{"compound": "HgIn4Te3", "space_group": "P2/c", "method": "r2SCAN+rVV10", "heat of formation [eV/atom]": -0.3}